First-principles data

With LAK on r2SCAN geometries, we obtain for a Zn atom (bonded to 5 O; to 6 O without the defect; 2.57 Å from the defect) at an O vacancy holding two H (charge +2; as one H on metal and a hydroxyl; the missing O was bonded to 1 In, 1 Ga and 1 Zn; nearest metals Ga at 1.8 Å, In at 2.4 Å, Zn at 2.5 Å, Zn at 3.0 Å and Ga at 3.6 Å) in am-InGaZnO$_4$ (remark: such values missed their lab check; a learned potential made the glass) a quadrupole coupling C_Q of ⁶⁷Zn of -24.1 MHz.
With r2SCAN, we obtain for a Zn atom (bonded to 5 O at 2.00 to 2.30 Å) in amorphous In-Zn-O with In:Zn = 1:2 (defect-free, quenched sample 2) (remark: such values missed their lab check; a learned potential made the glass) a quadrupole coupling C_Q of ⁶⁷Zn of 16.9 MHz and a field-gradient asymmetry η of 0.51.